Simulation summary

1. Ag on W's site in amorphous Ni55W45, mean over sites: r²SCAN (remark: this method missed its lab check; a learned potential made the glass; only 1 site gave a value; sites were chosen for an easy hop of the host's atom) ΔE_a vs W self-diffusion, vacancy hop (barrier difference − binding) -1.01 eV